* TiCl4(ads) on Al3Ti(110) with Al termination and a precoverage of 17.1 Al/nm², 1.4 nm² cell: rev-vdW-DF2 (remark: includes a transfer of charge that depends on the cell, and is probably overstated) longest Ti-Cl bond length in the adsorbate 2.23 Å